DFT results

AgIn₅S₄Se₄ (No. 111), As_Se, site fraction 1/8
functional: SevenNet-l3i5 (machine-learned potential)
ΔE_sub: 1.24 eV

HfZrN₂ (No. 187), Mo_Zr, site fraction 1/9
functional: DFT (PBEsol)
ΔE_sub: 3.02 eV

NiTa2O6 (P42/mnm), Sn substituting for Ta, 1 in 8
functional: OFR2
remark: doubtful: it includes the strain energy of another functional's geometry
ΔE_sub: 5.44 eV

Cu3Sn2Bi (P63/mmc), In substituting for Sn, 1 in 12
functional: r2SCAN+SOC
ΔE_sub: -0.14 eV

Nb3In (Pm-3n), Li substituting for In, 1 in 8
functional: r2SCAN+rVV10
ΔE_sub: 2.06 eV

A15 Ta₃Au (No. 223), Nb_Au, site fraction 1/8
functional: BLYP
remark: doubtful: it includes the strain energy of another functional's geometry
ΔE_sub: -0.76 eV

ZrPdAs (No. 194), Y_Zr (site 1 of 2), site fraction 1/16
functional: DFT (r2SCAN)
ΔE_sub: -1.24 eV

Cd4S3Te (Pm), Tl substituting for Cd (site 2 of 4), 1 in 16
functional: hybrid DFT (HSE06)
remark: doubtful: it includes the strain energy of another functional's geometry
ΔE_sub: 1.52 eV

C11b Ti₂Pd, W_Ti, site fraction 1/18
functional: MACE-MPA-0 (machine-learned potential)
ΔE_sub: 1.15 eV

L12 Mn3Ge (Pm-3m), Sn substituting for Mn, 1 in 24
functional: DFT (r2SCAN)
ΔE_sub: 1.12 eV

Zr₅Si₃ (No. 162), Sb_Si, site fraction 1/18
functional: DFT (PBEsol)
ΔE_sub: 0.43 eV

EuPt2Si2 (C2/m), As substituting for Si, 1 in 12
functional: hybrid DFT (HSE06)
ΔE_sub: 0.17 eV

Sr₃Au₂Rh₂Ge₄ (No. 12), Co_Rh, site fraction 1/6
functional: DFT (r2SCAN)
ΔE_sub: 1.27 eV

Hf₃ZrCN₂ (No. 160), O_N (next to 6 Hf), site fraction 1/8
functional: hybrid DFT (HSE06)
remark: doubtful: it includes the strain energy of another functional's geometry
ΔE_sub: -1.26 eV

CdSnPAs (No. 24), Si_As, site fraction 1/10
functional: DFT (r2SCAN)
remark: doubtful
ΔE_sub: 1.61 eV

fluorite-type CoSi₂, W_Si, site fraction 1/16
functional: DFT (r2SCAN)
ΔE_sub: 0.97 eV

UCo3 (C2/m), Rh substituting for Co (site 1 of 3), 1 in 27
functional: PET-OMat-S (machine-learned potential)
ΔE_sub: -0.20 eV

Mg₆LaCu₂ (No. 123), Ca_Mg (site 2 of 3), site fraction 1/24
functional: DFT (PBEsol)
ΔE_sub: 0.20 eV

ZrTiTe4 (P2/m), Na substituting for Ti, 1 in 4
functional: DFT-LDA
remark: doubtful: it includes the strain energy of another functional's geometry
ΔE_sub: 1.97 eV

Al₇N₂As₅ (No. 8), Si_As (site 3 of 3), site fraction 1/10
functional: vdW-DF-cx
remark: doubtful: it includes the strain energy of another functional's geometry
ΔE_sub: 1.71 eV

Ag₄CdGe₂S₇ (No. 9), Pb_Ge (site 2 of 2), site fraction 1/4
functional: DFT-LDA
remark: doubtful: it includes the strain energy of another functional's geometry
ΔE_sub: 0.96 eV

AuAg₂ (No. 189), Li_Au (site 1 of 2), site fraction 1/9
functional: DFT (PBEsol)
ΔE_sub: -0.56 eV

Ti5MnIr6 (Immm), V substituting for Ti (next to 8 Ir), 1 in 10
functional: hybrid DFT (HSE06)
remark: doubtful: it includes the strain energy of another functional's geometry
ΔE_sub: 1.01 eV

CaCu₂P₂ (No. 139), As_P, site fraction 1/18
functional: PET-MAD-S 1.6 (machine-learned potential)
ΔE_sub: 0.26 eV

paramontroseite VO₂, La_V, site fraction 1/8
functional: DFT (r2SCAN)
ΔE_sub: -2.36 eV

SrB2F8 (C2/m, no. 12), substitutional Zn on the B site, 1 in 8
functional: r2SCAN+D3(BJ)-ATM
ΔE_sub: 6.46 eV

Ti2GaC MAX phase (P63/mmc), Mg substituting for Ti, 1 in 16
functional: PET-MAD-S 1.6 (machine-learned potential)
ΔE_sub: 2.05 eV

BiCrS₃ (No. 2), Sn_Bi, site fraction 1/6
functional: r2SCAN+rVV10
ΔE_sub: -0.18 eV

B2 IrAl, Ni_Ir, site fraction 1/16
functional: DFT (PBEsol)
remark: doubtful
ΔE_sub: 0.65 eV

Pd₂Cu₂Sn (No. 12), Zn_Pd, site fraction 1/12
functional: SevenNet-l3i5 (machine-learned potential)
remark: doubtful: it relaxed to a cell whose proportions differ from the given one's by over 8%
ΔE_sub: 0.38 eV

ZrTaSn2S8 (P2/m), Sb substituting for Sn (site 2 of 2), 1 in 4
functional: HSE06+D3(BJ)
ΔE_sub: 1.42 eV

L12 Pt₃Ag, Zn_Pt, site fraction 1/24
functional: BLYP
remark: doubtful: it includes the strain energy of another functional's geometry
ΔE_sub: -1.03 eV